{"compound": "BiLa4As2Te", "space_group": "P2/m", "system": "neutral Bi_{Te}, calculated in a cell of 32 atoms", "method": "DFT (PBEsol)", "electronic density of states near the Fermi level (within about 0.4 eV) [states/eV per atom]": 0.306}
{"compound": "ZnSr2Ba", "space_group": "C2/m", "system": "neutral Vac_{Zn}, calculated in a cell of 32 atoms", "method": "hybrid DFT (HSE06)", "electronic density of states near the Fermi level (within about 0.4 eV) [states/eV per atom]": 0.894}
{"compound": "Pb2AlZr5", "space_group": "C2/c", "system": "Ge_{Al}, 1/4 substitution", "method": "hybrid DFT (HSE06)", "electronic density of states near the Fermi level (within about 0.4 eV) [states/eV per atom]": 0.672}
{"compound": "Ir2Ru3", "space_group": "P-6m2", "method": "hybrid DFT (HSE06)", "electronic density of states near the Fermi level (within about 0.4 eV) [states/eV per atom]": 0.676}
{"compound": "GaTi2C MAX phase", "system": "O_{C}, 1/8 substitution", "method": "hybrid DFT (HSE06)", "electronic density of states near the Fermi level (within about 0.4 eV) [states/eV per atom]": 0.262}
{"compound": "GaIn6N7", "space_group": "R-3", "system": "Hg_{In}, 1/12 substitution", "method": "DFT (PBEsol)", "electronic density of states near the Fermi level (within about 0.4 eV) [states/eV per atom]": 0.202}
{"compound": "CuMgCa", "space_group": "Pbcm", "system": "neutral Ca_{i}, calculated in a cell of 24 atoms", "method": "DFT-LDA", "electronic density of states near the Fermi level (within about 0.4 eV) [states/eV per atom]": 0.534}
{"compound": "TiZr5C6", "space_group": "C2/m", "method": "HISS", "electronic density of states near the Fermi level (within about 0.4 eV) [states/eV per atom]": 0.091}
{"compound": "Sc3Te4", "space_group": "Cmmm", "system": "neutral Vac_{Sc} (site 2 of 2), calculated in a cell of 28 atoms", "method": "hybrid DFT (HSE06)", "electronic density of states near the Fermi level (within about 0.4 eV) [states/eV per atom]": 0.166}
{"compound": "AuSbTe", "space_group": "C2/m", "method": "MS0", "electronic density of states near the Fermi level (within about 0.4 eV) [states/eV per atom]": 0.424}
{"compound": "La2YSn", "space_group": "P4/mmm", "system": "Pb substituting for Sn, 12.5% Pb", "method": "DFT (PBEsol)", "electronic density of states near the Fermi level (within about 0.4 eV) [states/eV per atom]": 1.190}
{"compound": "Sn2Mn3Se2", "space_group": "R-3m", "system": "Ge_{Sn} (12-fold site), 1/8 substitution", "method": "DFT (PBEsol)", "electronic density of states near the Fermi level (within about 0.4 eV) [states/eV per atom]": 0.560, "spin polarization around the Fermi energy [%]": -18.70, "total spin moment per cell [μ_B]": 21.46, "maximum site-projected spin moment [μ_B]": 1.887}